Formula & Case & Theory & Remark & Segregation energy from the film's middle (negative if favorable) [eV per Ba] \\
\hline
free-standing (001) slab of polar orthorhombic (Pca21) HfO2 with 6 cation layers & polar axis c, 1×2 cell, with 2 × (OH⁻ added on the positive face and H⁺ added on the negative face), doped with 1 Ba for Hf and 1 O vacancy per 52 Å² cell, dopants in the outermost cation layer at the polarization's negative face & r2SCAN on r2SCAN+rVV10 geometries & the same calculation in r2SCAN+rVV10 missed its lab check; the doped film is only metastable with the dopants in the middle; includes a lasting rearrangement of the host with the dopants in the middle & -2.824 \\